NiIr₂O₆ (No. 136); PET-OMat-S (machine-learned potential); c44 97.25 GPa; Poisson's ratio (Hill) 0.312